Calculated properties

formula	case	method	peak magnitude of the restoring force acting on the Cu recoil [eV/Å]	upward displacement of the Cu atom at maximum force [Å]	trajectory angle to the surface normal upon detachment of the copper [deg]	in-plane kinetic energy of Cu on leaving the surface [eV]	slab kinetic energy as the Cu atom clears the surface [eV]	largest slab-atom displacement at the moment the ejected Cu comes clear [Å]
initially clean Cu(111) with 6.1 O atoms added per nm²	recoil ejection of Cu from the surface, kick along the outward normal to the Cu atom, which has 9 Cu-Cu and 1 Cu-O bonds to the surface and lies 1.13 Å below the highest atom, 0.66 nm² cell at 0 K, one trajectory after a recoil of 7.139 eV	r²SCAN molecular dynamics	2.09	3.68	34	0.26	0.51	0.81